crystal	system	theory	remark	result
CCHO adsorbed on Ru(0001)	-	rev-vdW-DF2	-	net charge of the adsorbed species by Bader analysis -0.89 e; adsorbate-induced work function change, one adsorbate per 1.02 nm² -0.05 eV; highest adsorbate normal-mode frequency (harmonic approximation) 2996 cm^-1
SiI3 adsorbed on the Mo (321) facet	-	rev-vdW-DF2	some starts fell apart, so it may be short-lived	net charge of the adsorbed species by Bader analysis -0.75 e; adsorbate-induced work function change, one adsorbate per 1.11 nm² -0.37 eV; highest adsorbate normal-mode frequency (harmonic approximation) 196 cm^-1
CO2 on fully dehydroxylated α-quartz SiO2(0001), closed by siloxane bridges	non-dissociative adsorption, θ = 0.70 nm⁻²	r²SCAN+rVV10	-	net charge of the adsorbed species by Bader partitioning -0.01 e; vacuum energy level shift on adsorption 0.01 eV